DFT results

[HISS] HgZn₂Co₃Zr₃ (Amm2, orthorhombic): density of states within about 0.4 eV of the Fermi level = 0.374 states/eV per atom, spin polarisation near the Fermi level = 20.13 %, largest spin moment on one atom = 1.840 μB